DFT results

1. AuSbTe2 (Cmmm), neutral Sb-on-Te antisite, 32-atom cell: AM05 density of states within about 0.4 eV of the Fermi level 0.485 states/eV per atom
2. Al2GaInN4 (I-42m): HISS theoretical widest gap near the Fermi level 4.005 eV, theoretical gap between filled and empty levels 4.005 eV
3. NiPt2CoFe2 (P4mm): DFT-r2SCAN density of states within about 0.2 eV of the Fermi level 0.833 states/eV per atom, spin polarisation near the Fermi level -66.44 %, largest spin moment on one atom 3.243 μB
4. Sn3Ge2S2Se8 (Cm), freestanding sheet, 2 layers: rVV10 (remark: doubtful) ionization energy 6.08 eV
5. Ni3Fe2Mn (Amm2): MEAM (force field) (remark: without LO-TO splitting) top optical phonon 275 cm-1
6. L12 Ni3Ge (Pm-3m), Be substituting for Ni, 1 in 24: DFT-r2SCAN substitution energy -0.16 eV
7. Pd2Ti (I4/mmm): SG4 density of states within about 0.4 eV of the Fermi level 0.653 states/eV per atom
8. Bi2AgPtO6 (R3): MGGAC density of states within about 0.4 eV of the Fermi level 0.282 states/eV per atom
9. PtMg2Sr (R3m), In replacing Mg (site 2 of 2), 25% In: DFT-HSE06 density of states within about 0.4 eV of the Fermi level 0.454 states/eV per atom
10. Ag3Pt13 (P-6m2), neutral Pt vacancy defect (next to 2 Ag and 10 Pt), 48-atom cell, Pt-rich: r2SCAN+rVV10+SOC (remark: doubtful: it includes the strain energy of another functional's geometry) defect formation energy 1.31 eV
11. RuLa5Te4 (001) surface (I4/m), 9.6 Å film: vdW-DF3-opt2 density of states within about 0.2 eV of the Fermi level 0.838 states/eV per atom
12. UFe2P2 (P4/nmm), Mn substituting for Fe (4-fold site), 25% Mn: r2SCAN+SOC (remark: doubtful) net spin moment of the cell 0.174 μB, largest spin moment on one atom 0.670 μB, largest orbital moment on one atom, in size 0.437 μB
13. hafnium triselenide (P21/m), Re replacing Se (site 1 of 3), 1 in 24: r2SCAN+D3(BJ) lattice constant a 5.303 Å, lattice constant b 3.692 Å, lattice constant c 9.281 Å, mean distance from the doped site to its nearest neighbour 2.494 Å, change in volume per atom -3.714 %
14. RbNa2As (Pmmn): DFT (LDA) theoretical band gap 0.00 eV
15. Al3CoRu2 (P4/nmm): DFT-PBEsol energy of formation -0.63 eV/atom
16. copper trifluoride (Im-3), Pt replacing Cu, 1 in 8: DFT (LDA) (remark: doubtful: it includes the strain energy of another functional's geometry) substitution energy -1.42 eV